Simulation summary

SrPbZr3O8 [Cm, no. 8] by HSE06+BSE -> Eb^exc of the direct-exciton ground state 0.577 eV, optical gap (lowest bright exciton) 4.340 eV, n_BSE(589 nm) 2.217
La2Y3PdPt [P-1, no. 2], +0.75% isotropic strain within the (001) plane by r2SCAN meta-GGA -> cell parameter a 6.700 Å, lattice constant b 7.596 Å, unit cell dimension c 8.718 Å, mass per unit volume 6.982 g/cm3, average nearest-neighbor distance 2.932 Å, min. Y–1NN distance 2.855 Å